| Compound | Space group | Case | Method | Remark | Result |
|---|---|---|---|---|---|
| MoSTe | - | sheet | DFT-PBE | doubtful | electron band mass 0.71 m0 |
| TaNbAsP | Imm2 | uniaxial [100] strain of +1.5% | DFT-PBEsol | doubtful: the k-mesh, or the interpolation on it, may be too coarse | density of states within about 0.2 eV of the Fermi energy 0.159 states/eV per atom; average band velocity magnitude at E$_F$ 3.140 10⁵ m/s |
| RbNiF$_3$ | Pm$\bar{3}$m | - | CHGNet 0.3.0 (machine-learned potential) | - | compression modulus 68 GPa |
| barium monoferrite (BaFe$_2$S$_4$) | I4/m | biaxially strained by +2.4% in the (001) plane, cell otherwise fixed | DFT (r2SCAN) | doubtful | E(ε) − E(0) 5.666 meV per atom |
| Ti$_3$Ta$_3$Al$_2$C$_4$ | P$\bar{3}$m1 | biaxial ε$_∥$ = +0.8%, (11$\bar{2}$0) plane | optB88-vdW | - | density of states within about 0.4 eV of the Fermi energy 0.300 states/eV per atom |
| CuAlTi$_2$O$_6$ | R3 | - | hybrid DFT (HSE06) | - | calculated bandgap 2.2 eV |
| MnBi$_2$Te$_4$ | R$\bar{3}$m | biaxial ε$_∥$ = +3%, (0001) plane | rev-vdW-DF2 | - | net magnetization 0.7 μB per atom |
| ZnSnO2 | Pm | - | BLYP | - | compression modulus 78 GPa |